## CsAgPbF6 in P312, neutral Li interstitial, 27-atom cell, from the pure elements
PBEsol results
formation energy: -3.17 eV

## Ca2Pt3AgGe4 in P-4m2, neutral Pt vacancy (4-fold site), 30-atom cell, from the pure elements
PBEsol results
formation energy: 1.83 eV

## orthorhombic ordered In0.5Al0.5P0.5Sb0.5 in Pmm2, neutral point defect Sb_P (site 2 of 3), 24-atom cell, from the pure elements
AM05 results
remark: doubtful: it includes the strain energy of another functional's geometry
formation energy: 0.65 eV

## orthorhombic ordered NbAs0.25P0.75 in Pmm2, neutral point defect V_Nb (site 6 of 6), 32-atom cell, from the pure elements
PET-MAD-S 1.6+D3(BJ) (machine-learned potential) results
formation energy: 3.82 eV

## Sr2CaAg2Al7 in C2/m, neutral Al vacancy (site 1 of 3), 36-atom cell, from the pure elements
r2SCAN results
formation energy: 1.44 eV

## orthorhombic Ba3Sr2Ca in Cmmm, neutral point defect Sr_i, 24-atom cell, from the pure elements
r2SCAN results
formation energy: 1.08 eV

## hexagonal Zr6FeAl2 in P-62m, neutral point defect Fe_Zr (13-fold site), 27-atom cell, from the pure elements
HSE06 results
remark: doubtful: it includes the strain energy of another functional's geometry
formation energy: -0.02 eV

## orthorhombic ordered Ga0.5Al0.5Sb in Pmm2, neutral point defect V_Al (site 1 of 3), 24-atom cell, from the pure elements
r2SCAN+rVV10 results
remark: doubtful: it includes the strain energy of another functional's geometry
formation energy: 2.68 eV

## tetragonal Mo6CoPt in P4/mmm, neutral point defect C_i, 32-atom cell, from the pure elements
optB88-vdW results
remark: doubtful: it includes the strain energy of another functional's geometry
formation energy: -0.36 eV

## rhombohedral AgNCO in R-3, neutral point defect V_O, 24-atom cell, from the pure elements
rVV10 results
remark: doubtful: it includes the strain energy of another functional's geometry
formation energy: 0.34 eV

## monoclinic SrIrCuO5 in C2/c, neutral point defect V_Ir, 32-atom cell, from the pure elements
LDA results
remark: doubtful: it includes the strain energy of another functional's geometry
formation energy: 6.73 eV

## tetragonal CaCuAl in I4/mmm, neutral point defect Al_i, 30-atom cell, from the pure elements
HSE06 results
remark: doubtful: it includes the strain energy of another functional's geometry
formation energy: 1.11 eV

## orthorhombic YAgSeTe in Cmm2, neutral point defect Se_Ag, 32-atom cell, from the pure elements
r2SCAN+SOC results
remark: doubtful: it includes the strain energy of another functional's geometry
formation energy: 1.07 eV

## tetragonal Pt9AgCu2 in P4/mmm, neutral point defect Ag_Pt (site 4 of 4), 48-atom cell, from the pure elements
SevenNet-l3i5 (machine-learned potential) results
formation energy: 0.14 eV

## monoclinic ordered Mg1.5Zn0.5SnO3 in Pm, neutral point defect V_O (next to 4 Mg), 24-atom cell, from the pure elements
rVV10 results
formation energy: 5.75 eV

## trigonal Y3PtPd2Sn3 in P31m, neutral point defect Pt_Pd, 27-atom cell, from the pure elements
PBEsol results
formation energy: -0.49 eV